Simulation summary

r²SCAN run on Fe2Sc2Mo2O13 [P312] (remark: the magnetic order is undecided) finished: magnetic moment = 0.1 μB per atom
r²SCAN run on Li2GeAs2 [Ibam] finished: magnetic moment = 0.0 μB per atom
GGA-PBE run on CsCu5S3 [Pmma] finished: magnetic moment = 0.0 μB per atom
HSE run on LiAuF4 [C2/c] finished: magnetic moment = 0.0 μB per atom
r²SCAN run on NiFeF5 [P-1] finished: magnetic moment = 0.4 μB per atom
r2SCAN+U run on Fe2CrVO6 [R3] finished: magnetic moment = 0.0 μB per atom
r²SCAN run on UCoBN [P4/nmm] finished: magnetic moment = 0.0 μB per atom
r²SCAN run on ordered Hf0.75Zr0.25O2 [P1] finished: magnetic moment = 0.0 μB per atom